[PET-OMat-S (machine-learned potential)] monoclinic AlAuCu₂Mg₄ in C2/m, +2.25% shear deformation between [100] and [010] (remark: doubtful): strain-induced change in total energy = 0.827 meV atom⁻¹, shear stress = 0.686 GPa
[r2SCAN] monoclinic P₅Y in P2₁/m, uniaxial [100] strain of +2%: strain-induced change in total energy = 2.350 meV atom⁻¹, σ_uniaxial (tensile > 0) = 1.913 GPa
[PBEsol] trigonal Al₃Ga₂InN₆ in P3m1, -2.25% biaxial strain in (0001), no Poisson relaxation: strain-induced change in total energy = 17.35 meV atom⁻¹, mean in-plane stress σ_∥ (positive = tensile) = -10.99 GPa
[PET-OMAD-S (machine-learned potential)] tetragonal AuCuLa₂Pt₂Zn₄ in P-4m2, uniaxial [110] strain of +1.5%: strain-induced change in total energy = 0.488 meV atom⁻¹, σ_uniaxial (tensile > 0) = 0.530 GPa
[PBEsol] monoclinic As₅Ga₆P in Cm, -3% biaxial strain in (010), no Poisson relaxation: strain-induced change in total energy = 24.53 meV atom⁻¹, mean in-plane stress σ_∥ (positive = tensile) = -6.108 GPa
[rVV10] C10H6Se2 in P-1, -1% biaxial strain in the (001) plane: strain-induced change in total energy = 0.147 meV atom⁻¹, mean in-plane stress σ_∥ (positive = tensile) = -0.315 GPa
[r2SCAN] triclinic CaGe₂O₅ in P-1, under biaxial strain of +3% in the (010) plane: strain-induced change in total energy = 17.04 meV atom⁻¹, mean in-plane stress σ_∥ (positive = tensile) = 8.051 GPa
[MACE-MPA-0 (machine-learned potential)] orthorhombic B₄V₃ in Immm, +3% [001] uniaxial strain, lateral dimensions fixed: strain-induced change in total energy = 16.29 meV atom⁻¹, σ_uniaxial (tensile > 0) = 19.49 GPa